Simulation summary

At the PBEsol level, YRh2Ga2 in P4/nmm, #129 shows a cell volume per atom of 17.4 Å³/atom.